Simulation summary

When CoSi2 (Fm-3m) (fluorite-type structure, in uniaxial strain normal to (110), lateral lattice held) is calculated with DFT-PBEsol (remark: not checked against measurements; in r2SCAN an instability sets in before the peak), the theoretical strength in uniaxial strain, taken at the first true-stress peak is 32.5 GPa and the ε_eng at peak tensile stress is 24 %.